YScCo4Ge2Si2 (space group P4/mmm) by r²SCAN => formation energy -0.62 eV per atom
LiSr2AlSi2 (space group Pmc2_1) by r²SCAN => formation energy -0.45 eV per atom